First-principles data

## AuAgLa₂ (P2₁/m)
r2SCAN results
mean Bader charge (La): 1.38 e
mean Bader charge (Ag): -1.18 e
mean Bader charge (Au): -1.57 e

## orthorhombic HfCaO₃ (Pnma)
r2SCAN results
mean Bader charge (Ca): 1.60 e
mean Bader charge (Hf): 2.69 e
mean Bader charge (O): -1.43 e

## Ni3Ir3Ga2 (Pmmm)
r2SCAN results
mean Bader charge (Ni): 0.19 e
mean Bader charge (Ir): -0.71 e
mean Bader charge (Ga): 0.78 e

## Bi₂Ba₃O₆ (P1̄)
r2SCAN results
mean Bader charge (Ba): 1.58 e
mean Bader charge (Bi): 1.59 e
mean Bader charge (O): -1.32 e

## Ca2RuN3 (Cmce)
r2SCAN results
mean Bader charge (Ca): 1.48 e
mean Bader charge (Ru): 1.25 e
mean Bader charge (N): -1.41 e

## BaCuBi2 (Cmcm)
r²SCAN+rVV10 results
mean Bader charge (Ba): 1.27 e
mean Bader charge (Cu): -0.15 e
mean Bader charge (Bi): -0.56 e

## NpAuPb₂O₈ (C2/m)
r2SCAN results
mean Bader charge (Pb): 2.00 e
mean Bader charge (Au): 1.20 e
mean Bader charge (Np): 2.85 e
mean Bader charge (O): -1.01 e

## Ti2AlC (R-3m)
r2SCAN results
mean Bader charge (Ti): 1.45 e
mean Bader charge (Al): -0.85 e
mean Bader charge (C): -2.06 e

## PuLa₂N₄ (Pbam)
r2SCAN results
mean Bader charge (La): 1.88 e
mean Bader charge (Pu): 2.19 e
mean Bader charge (N): -1.49 e

## YAu8Zn2 (C2/m)
r2SCAN results
mean Bader charge (Y): 1.85 e
mean Bader charge (Au): -0.40 e
mean Bader charge (Zn): 0.67 e

## Ag₄Br₂Cl₂F (C2/m)
r²SCAN+rVV10 results
mean Bader charge (Ag): 0.66 e
mean Bader charge (Br): -0.40 e
mean Bader charge (Cl): -0.53 e
mean Bader charge (F): -0.77 e

## Tl₂SeS₄ (C2/m)
r²SCAN+rVV10 results
mean Bader charge (Tl): 0.63 e
mean Bader charge (Se): 0.22 e
mean Bader charge (S): -0.37 e

## MgRuGa5 (P4/mmm)
r2SCAN results
mean Bader charge (Mg): 1.63 e
mean Bader charge (Ru): -1.03 e
mean Bader charge (Ga): -0.12 e

## V₂BaO₂F₈ (P1̄)
r²SCAN+rVV10 results
mean Bader charge (Ba): 1.79 e
mean Bader charge (V): 2.45 e
mean Bader charge (O): -0.69 e
mean Bader charge (F): -0.66 e

## Li₂KSbCl₆ (R3̄)
r²SCAN+rVV10 results
mean Bader charge (K): 0.88 e
mean Bader charge (Li): 0.91 e
mean Bader charge (Sb): 1.70 e
mean Bader charge (Cl): -0.74 e

## Ti6RuBi2 (P-62m)
r2SCAN results
mean Bader charge (Ti): 1.01 e
mean Bader charge (Ru): -2.73 e
mean Bader charge (Bi): -1.67 e

## Sc₂SeS (R3̄m)
r2SCAN results
mean Bader charge (Sc): 1.60 e
mean Bader charge (Se): -1.45 e
mean Bader charge (S): -1.75 e

## SnPuTl₂Te₄ (P2/m)
r²SCAN+rVV10 results
mean Bader charge (Tl): 0.46 e
mean Bader charge (Pu): 1.57 e
mean Bader charge (Sn): 0.76 e
mean Bader charge (Te): -0.81 e

## AuNb₄Ta (P2/m)
r2SCAN results
mean Bader charge (Ta): 0.05 e
mean Bader charge (Nb): 0.28 e
mean Bader charge (Au): -1.16 e

## Mg5NiPd2In2 (P4/mbm)
r2SCAN results
mean Bader charge (Mg): 1.51 e
mean Bader charge (Ni): -2.63 e
mean Bader charge (Pd): -2.00 e
mean Bader charge (In): -0.47 e

## Ni₂RbTe₃ (P3̄m1)
r²SCAN+rVV10 results
mean Bader charge (Rb): 0.78 e
mean Bader charge (Ni): 0.06 e
mean Bader charge (Te): -0.30 e

## Zr10RhSnSb4 (I422)
r2SCAN results
mean Bader charge (Zr): 1.03 e
mean Bader charge (Rh): -2.05 e
mean Bader charge (Sn): -1.35 e
mean Bader charge (Sb): -1.73 e

## Zr8Co2Pd (C2/m)
r2SCAN results
mean Bader charge (Zr): 0.83 e
mean Bader charge (Co): -2.21 e
mean Bader charge (Pd): -2.21 e

## Y3MgIn3Te8 (R-3m)
r²SCAN+rVV10 results
mean Bader charge (Y): 1.81 e
mean Bader charge (Mg): 1.65 e
mean Bader charge (In): 0.69 e
mean Bader charge (Te): -1.14 e

## NiGdSi₂ (Cmcm)
r2SCAN results
mean Bader charge (Gd): 1.55 e
mean Bader charge (Ni): -0.94 e
mean Bader charge (Si): -0.30 e

## KSn2MoF8 (P-1)
r²SCAN+U results
mean Bader charge (K): 0.91 e
mean Bader charge (Sn): 1.60 e
mean Bader charge (Mo): 2.18 e
mean Bader charge (F): -0.79 e

## CrCo₂NaF₈ (Cmmm)
r²SCAN+U results
mean Bader charge (Na): 0.90 e
mean Bader charge (Co): 1.57 e
mean Bader charge (Cr): 2.08 e
mean Bader charge (F): -0.76 e

## Cu₃PO₄ (I4̄2m)
r2SCAN results
mean Bader charge (Cu): 0.73 e
mean Bader charge (P): 3.84 e
mean Bader charge (O): -1.51 e

## Ce₃LiK₄Se₈ (R3̄m)
r²SCAN+rVV10 results
mean Bader charge (K): 0.80 e
mean Bader charge (Li): 0.91 e
mean Bader charge (Ce): 1.86 e
mean Bader charge (Se): -1.21 e

## Rb₃AsS₃ (P2₁3)
r²SCAN+rVV10 results
mean Bader charge (Rb): 0.81 e
mean Bader charge (As): 0.73 e
mean Bader charge (S): -1.05 e

## Sc3Ag2Ga3 (Cmcm)
r2SCAN results
mean Bader charge (Sc): 1.53 e
mean Bader charge (Ag): -1.00 e
mean Bader charge (Ga): -0.87 e

## MnPt2Zn (P4/mmm)
r2SCAN results
mean Bader charge (Mn): 1.02 e
mean Bader charge (Pt): -0.81 e
mean Bader charge (Zn): 0.61 e